Computed values

We ran r2SCAN meta-GGA on InAs in F-43m (constant hydrostatic P = −2 GPa, tension ∥ [111], other σij relaxed, σ and ε referenced to the state under P alone) and found that its strain perpendicular to both the pulling direction and [1-10] at 1% axial extension is -0.2 %, its strain perpendicular to both the pulling direction and [1-10] at 2.5% axial extension is -0.4 %, its strain perpendicular to both the pulling direction and [1-10] at 5% axial extension is -0.8 %, its strain perpendicular to both the pulling direction and [1-10] at 7.5% axial extension is -1.1 %, its strain perpendicular to both the pulling direction and [1-10] at 10% axial extension is -1.3 % and its strain perpendicular to both the pulling direction and [1-10] at 12.5% axial extension is -1.4 %.
When the P(Si)-Ge(Si) complex in beta-Si3N4 in P63/m (net magnetization 0 μB (q = -1), 1 μB (q = -2), metastable geometry for q = -2) is calculated with DD-r2SCAN (remark: it has rearranged away from the named sites; one charge is never the lowest (negative U)), the ε(−1/−2) − Ev is 6.05 eV and the Ec − ε(−1/−2) is 0.90 eV.
We ran HSE06 hybrid DFT on the Ti(Al)-C(N) complex in AlN (charge -1, spin 1/2, about Cs symmetry, nucleus: Al with 4 N at 1.85 to 1.91 Å, 3.14 Å from the atom with the most spin, mean of 2 alike) (remark: the isotropic part lacks core polarization) and found that its principal ²⁷Al hyperfine coupling of smallest magnitude is 7.92 MHz, its intermediate-magnitude principal component of A(²⁷Al) is 9.16 MHz and its ²⁷Al principal hyperfine constant Aii (largest in magnitude) is 11.7 MHz.
We ran DFT (PBEsol) on the {100}-microfaceted close-packed step (A step) on the (111) surface of Co in Fm-3m (non-reconstructed (223) vicinal slab, 1 ML step height, 9.9 Å terrace width) (remark: the same calculation in r2SCAN+rVV10 missed its lab check) and found that its step energy per repeat unit along the edge is 527 meV and its step energy per unit length is 215.2 meV/Å.
When the reaction Rh(acac)(cod)* → Rh(cyclo[CH2CH2CHCHCH2CHCHCH])(acac)* + H* on Rh(211) precovered with 7.9 NH per nm² (1.78 nm² cell, acac: acetylacetonate, cod: 1,5-cyclooctadiene) is calculated with RPBE//rev-vdW-DF2 (remark: the surface itself rearranges; the clean surface was searched harder than the layer; it binds differently on the clean surface), the transition-state energy relative to that on the clean surface, both referenced to the gas phase is 1.81 eV.
We ran PBEsol on r2SCAN geometries on vacancy-mediated migration of Sb in TiSi2 in Fddd (occupying the Si lattice site, associated with a missing Si atom, lattice constants in the order c > b > a) (remark: the same calculation in r2SCAN missed its lab check) and found that its Q at fixed vacancy concentration is 0.54 eV.
When the gas-phase ligand exchange via proton transfer RhCl3 + (CH3)2NNH2 → Rh(CH3N(CH3)NH)Cl2 + HCl is calculated with transition-state theory with Eckart tunneling on r2SCAN-D4//ωB97X-D3(BJ) (remark: the same calculation in ωB97M-V missed its lab check on rates; in ωB97M-V at 300 °C it's limited by collisions, so only an upper bound; a ground state's spin is unsure; overstated, as the saddle lies below the reactants), the log₁₀ of the second-order rate constant (cm³ molecule⁻¹ s⁻¹) in the infinite-pressure limit at 100 °C is -9.5, the log₁₀ of the second-order rate constant (cm³ molecule⁻¹ s⁻¹) in the infinite-pressure limit at 200 °C is -9.4, the log₁₀ of the second-order rate constant (cm³ molecule⁻¹ s⁻¹) in the infinite-pressure limit at 300 °C is -9.4 and the log₁₀ of the second-order rate constant (cm³ molecule⁻¹ s⁻¹) in the infinite-pressure limit at 400 °C is -9.4.
When H2* → 2 H* on Al-terminated Al3Ta(110) with 10.0 C atoms per nm² preadsorbed (in-plane cell area 1.4 nm²) is calculated with harmonic transition-state theory on r2SCAN+rVV10//rev-vdW-DF2 (remark: the same calculation in rev-vdW-DF2 missed its lab check on clean surfaces' barriers; the surface itself rearranges; the layer rearranges into a lower form than its reference; counts from the reactant's rearranged layer; may include a further rebuilding of the surface; a lower path may have been missed), the log10 of the forward rate constant in s⁻¹ at 200 °C is 6.7, the log10 of the forward rate constant in s⁻¹ at 300 °C is 7.2 and the log10 of the forward rate constant in s⁻¹ at 400 °C is 7.5.